Simulation summary

| Crystal | Symmetry | System | Method | Remark | Calculated minimum vertical band gap [eV] |
|---|---|---|---|---|---|
| RuGa<sub>2</sub> | Fddd | using the RuAl<sub>2</sub> cell parameters | MS1 | doubtful: the gap is so narrow that the bands may be crossed or inverted | 1.079 |